First-principles data

When BF3 adsorbed on GaN(0001) with OH on 3/4 of the top Ga atoms and H2O on the remaining 1/4 (coverage 0.95 per nm², intact) is calculated with r2SCAN+rVV10 (remark: the slab has an unscreened polarization field; the surface is metastable, as it has a lower form), the shortest bond from adsorbate B to surface O is 1.49 angstrom, the closest H···F hydrogen-bonding contact, surface O-H as donor is 1.77 angstrom and the largest B-F bond length change upon adsorption is 0.118 angstrom.
When the reaction F* + H* → HF(g) (recombinative desorption) at two top atoms that face each other across a trough (Si-F and Ge-H) on hydrogen-passivated silicon (110) surface outside the reaction site (1.25 nm² cell) is calculated with HSE06-D3(BJ)//r2SCAN+rVV10 with a ωB97M-V cluster correction (remark: r2SCAN+rVV10 missed its lab check on barriers; the saddle may be that of another motion), the activation energy barrier (Ea) is 2.89 eV and the barrier for the back reaction of the adsorbed products is 0.01 eV.
We ran r2SCAN with half a core hole on an O atom (neighbours Ga at 1.88 Å (which has 4 O), Ga at 1.88 Å (5 O), In at 2.20 Å (5 O); 2.26 Å from the defect) at an O vacancy (charge +2; the missing O was bonded to 2 In and 2 Ga; nearest metals In at 2.0 Å, Ga at 2.3 Å, Ga at 2.4 Å, In at 2.5 Å and In at 3.5 Å) in amorphous oxide of In and Ga in the atomic ratio 1:2 (1 eV broadening, energy scale calibrated to ZnO's measured peak) (remark: not checked against measurements; a learned potential made the glass) and found that its X-ray absorption cross-section σ at O K-edge peak 1 of 3 is 1.23 Mb, its maximum cross-section σ_max of O K-edge absorption peak 2 of 3 is 0.95 Mb and its absolute height of the 3rd of 3 oxygen K-edge absorption peaks is 0.61 Mb.
When an As atom (bonded to 1 S at 2.39 Å, 1 Ga at 2.60 Å and 1 In at 2.69 Å; bonded to the added S; 0.9 Å into the In0.5Ga0.5As from the interface) at an As dangling bond (backed by one As, one Ga and one In) with S in place of the As (charge 0; 1.3 Å into the In0.5Ga0.5As from the interface) in a stack of Al2O3 on arsenic-terminated (001) In0.5Ga0.5As is calculated with r2SCAN ΔSCF on HSE06 geometries (remark: atoms' shifts narrowly missed their lab check; one small model of the interface; the alloy is an ordered stand-in), the As 3d core-level shift relative to the same atom in the defect-free structure is 0.35 eV.
We ran GGA-PBEsol on H diffusion along the coincidence interface of Ru(0001) with N-terminated WC-type TaN(0001) (matched at 16:13 surface cells, rotated by 13.9°, TaN strained by 2.2% and 2.2%) (remark: the same calculation in r2SCAN missed its lab check; an idealized interface) and found that its Em of interstitial H along [2-1-10] is 0.74 eV and its Em of interstitial H along [01-10] is 0.74 eV.
We ran RPBE on r2SCAN+rVV10 geometries on a shorted capacitor of polar (Pca21) ZrO2 (111) between Ru(0001) electrodes (6 cation planes thick, hcp Ru strained to fit the film, abrupt single-domain model, polarization counted from cubic fluorite, polarized from bottom to top, with one O vacancy just under cation plane 2 from the bottom (by its place in the cubic fluorite), on a site that is fourfold in the bulk, one per 46 Å², neutral cell) (remark: not checked against measurements; includes a local reversal of the film's polarization; the defect may be spread over several sites) and found that its uncorrected vacancy formation energy referenced to O2 at 0 K is 4.56 eV.
When the H-decorated V_O near the interface between Al2SiO5 and GaN(0001) (1.1 Å into the amorphous Al2SiO5 from interface 2, the N face, (000-1), of GaN against Al2SiO5) is calculated with HSE (remark: one site in one model; a lower structure may be missing; the passivant doesn't stay bonded at the defect; includes a wider rearrangement of the stack; its depth differs with its charge; not checked against measurements), the energy of reaction for passivation, with the atomic chemical potential fixed by H2 molecules and EF at the centre of the GaN band gap (negative if energy is released) is -1.52 eV.
When an O atom (bonded to 1 In and 3 Zn; 2.91 Å from the defect) at an O vacancy holding one H (charge +1; as H on metal; the missing O was bonded to 4 Zn; nearest metals Zn at 1.8 Å, Zn at 1.8 Å, Zn at 2.0 Å, Zn at 2.4 Å and Zn at 3.1 Å) in amorphous oxide of In and Zn in the atomic ratio 1:2 is calculated with LAK on r2SCAN geometries (remark: such values missed their lab check; a learned potential made the glass), the ¹⁷O NMR quadrupolar coupling parameter C_Q is -2.56 MHz.
When an O atom (bonded to 4 In; 3.57 Å from the defect) at an O vacancy holding one H (charge +1; as H on metal; the missing O was bonded to 4 In; nearest metals In at 2.0 Å, In at 2.3 Å, In at 2.4 Å, In at 2.8 Å and In at 4.0 Å) in am-In2O3 is calculated with HSE06 on r2SCAN geometries (remark: such values missed their lab check; a learned potential made the glass), the ¹⁷O NMR quadrupolar coupling parameter C_Q is -2.85 MHz.
When a surface Ti atom (bonded to 3 N, and to 2 F of the adsorbate; 1.0 Å above the adsorbate-free surface's top heavy atom) beside reacted F2 (split into 2 × F (on Ti)) on TiN(111) with NH adsorbed at 100% of the lattice positions that the next N atoms would occupy (coverage 1.08 per nm²) is calculated with r2SCAN ΔSCF on r2SCAN+rVV10 geometries (remark: its lab check passed, but had no case like this; an idealized termination; its calibration, in a metal, may not carry over; other products may be lower), the Ti 2p3/2 core-level binding energy (CLBE, Fermi-level reference, aligned to one measured peak) is 456.29 eV.
We ran r2SCAN+rVV10 on a shorted capacitor of wurtzite Al0.67Sc0.33N (0001) on Pt(111) and under Au(111) (8 cation planes thick, ordered alloy with zigzag chains of the rarer cation, fcc Pt and fcc Au strained to fit the film, abrupt single-domain model, polarized toward the top interface, at the interface that the polarization points away from) (remark: not checked against measurements) and found that its N_contacts/A for N(film)–Pt(electrode) is 10.9 per nm², its minimum N(film)–Pt(electrode) interatomic distance d_min is 2.09 angstrom, its mean separation of film N and electrode Pt atoms in contact across the interface is 2.13 angstrom, its N_contacts/A for Sc(film)–Pt(electrode) is 14.5 per nm², its minimum Sc(film)–Pt(electrode) interatomic distance d_min is 2.65 angstrom and its mean separation of film Sc and electrode Pt atoms in contact across the interface is 3.31 angstrom.
We ran transition-state theory on RPBE with r2SCAN+rVV10's prefactor on a Pt adatom on Al(110) (remark: the same calculation in r2SCAN+rVV10 missed its lab check on barriers; the adatom is metastable, as it's lower once it enters or rearranges the surface) and found that its single-path hopping rate in the second most favourable direction at 25 °C is 7.4e-14 s⁻¹, its single-path hopping rate in the second most favourable direction at 100 °C is 9.6e-09 s⁻¹, its single-path hopping rate in the second most favourable direction at 250 °C is 0.0064 s⁻¹ and its single-path hopping rate in the second most favourable direction at 400 °C is 11 s⁻¹.